First-principles data

At the r2SCAN meta-GGA level, V2CoB6 (R-3m) shows a highest magnetic moment on any atom of 1.66 μ_B, a saturation magnetic polarisation J_s of 0.00 T, an absolute spin polarisation at the Fermi level of 0.0 % and an energy of the lowest non-ferromagnetic order relative to the ferromagnetic state of -100.3 meV per magnetic atom.

At the r2SCAN meta-GGA level, hexagonal Mo₃K₂Se₃ (#187) shows a ρ_calc of 5.09 g cm⁻³, an energy relative to competing phases of 90 meV/atom and a cohesive energy (E_coh) of 4.06 eV atom⁻¹.

According to r2SCAN meta-GGA, MgSi(PO4)2 (C2) (no spin) has a cell volume per atom of 14 Å^3/atom.

At the DFT (PBE) level, tetragonal CuPN₂ (#76) (NM calculation) shows a computed bandgap of 2.0 eV.

According to r2SCAN meta-GGA, Eu2Pd3AuGa4 (P-4m2) has an E_f of -0.7 eV atom⁻¹.

According to r²SCAN with spin-orbit coupling, BiTeBr (P3m1) has a r2SCAN Rashba coefficient α_R at the CBM of 2.15 eV Å, a single-axis share of the spin texture at the conduction band minimum in r²SCAN of 50 %, a r2SCAN overall share of conduction-band-edge spins along a single axis of 50 % and a valley splitting at the valence band maximum (r2SCAN) of 0.000 meV.

At the r2SCAN meta-GGA level, rhombohedral Sr₃N₂Te (#161) shows a computed minimum direct band gap of 0.73 eV.

According to r2SCAN meta-GGA, monoclinic TiCrF₅ (#15) has a saturation magnetic polarisation J_s of 0.60 T. Measurements on it find a saturation moment per atom of 0.254 μB.

At the DFT (PBE) level, corundum-type Cr₂O₃ shows a ρ_calc of 5.19 g cm⁻³, an energy relative to competing phases of -112 meV/atom and a cohesive energy (E_coh) of 5.50 eV atom⁻¹. In the lab, it shows a density of 5.21 g/cm³ (specific gravity) and a cohesive energy of 2680.4 kJ/mol (298.15 K, atomisation enthalpy at 298 K).

At the r2SCAN meta-GGA level, tetragonal TiAlKO₄ (#82) shows a ρ_calc of 2.42 g cm⁻³ and a cohesive energy (E_coh) of 5.95 eV atom⁻¹.

At the r2SCAN meta-GGA level, hexagonal Bi₃Cd₃La (#194) shows a magnetization M of 0.0 μ_B/atom.

According to HSE06 hybrid DFT, TaOF3 (Cmcm) has a computed bandgap of 4.9 eV.

According to HSE06 hybrid DFT, Sr2YRuO6 (P21/c) has a magnetization M of 0.0 μ_B/atom.

According to r²SCAN+rVV10, triclinic MnNi₂F₈ (#2) has an E_f of -2.4 eV atom⁻¹.

At the r²SCANh level, monoclinic Fe₂Ba₂O₅ (#5) shows a computed minimum direct band gap of 3.63 eV and a ρ_calc of 5.34 g cm⁻³.

At the r²SCAN+rVV10 level, FrCuNpTe3 (P21/m) shows a bulk elastic modulus of 23 GPa.

According to r²SCAN+U, FeAuF5 (P-1) has a computed bandgap of 1.3 eV.

At the r2SCAN meta-GGA level, tetragonal ZrSiO (#129) shows a rigidity modulus of 122 GPa and an E-modulus of 301 GPa.

At the DFT (PBE) level, LiFeCrF6 (P42nm) shows a computed bandgap of 0.3 eV.

At the r²SCAN+rVV10 level, jacutingaite-type Pd₂HgSe₃ shows an E_f of -0.4 eV atom⁻¹.

At the r²SCAN+rVV10 level, LiCu2RhCl6 (C2) shows an E_f of -1.1 eV atom⁻¹.

At the HSE06 hybrid DFT level, Ca2CrRuO6 (P21/c) shows a HSE06 band gap of 1.86 eV.

According to r2SCAN meta-GGA, orthorhombic BaB₂O₃F₂ (#30) has a magnetization M of 0.0 μ_B/atom.

At the r²SCAN+U level, monoclinic ThMnI₆ (#12) shows a ρ_calc of 4.39 g cm⁻³ and an energy relative to competing phases of 46 meV/atom.

According to r²SCAN+D4, triclinic PNH₃Br₃ (#2) has a ρ_calc of 3.05 g cm⁻³ and an energy relative to competing phases of 86 meV/atom.

At the r2SCAN meta-GGA level, tetragonal GaFeMnSe₄ (#82) shows a ρ_calc of 4.77 g cm⁻³ and a cohesive energy (E_coh) of 3.62 eV atom⁻¹.

At the r2SCAN meta-GGA level, Lu4Rh7Ge6 (Im-3m) shows a ρ_calc of 10.95 g cm⁻³, an energy relative to competing phases of -75 meV/atom, a cohesive energy (E_coh) of 5.63 eV atom⁻¹ and a DOS at E_F of 0.44 per eV per atom.

At the HSE06 hybrid DFT level, MnF4 (P-1) shows a highest magnetic moment on any atom of 2.37 μ_B, a saturation magnetic polarisation J_s of 0.00 T and an energy of the lowest non-ferromagnetic order relative to the ferromagnetic state of -6 meV per magnetic atom.

According to r2SCAN meta-GGA, cubic Os₄HfGd (#216) has a highest magnetic moment on any atom of 7.08 μ_B, a saturation magnetic polarisation J_s of 0.76 T, an absolute spin polarisation at the Fermi level of 33 % and an energy of the lowest non-ferromagnetic order relative to the ferromagnetic state of 15 meV per magnetic atom.

According to r2SCAN meta-GGA, monoclinic VCdF₄ (#14) has a ρ_calc of 5.31 g cm⁻³, an energy relative to competing phases of 67 meV/atom and a cohesive energy (E_coh) of 4.29 eV atom⁻¹.

According to r2SCAN meta-GGA, orthorhombic LaCa₄SbTe₄ (#63) has a magnetization M of 0.0 μ_B/atom.

According to DFT (PBEsol), tetragonal Ni₂Zn₄GeO₈ (#139) has a ρ_calc of 6.47 g cm⁻³.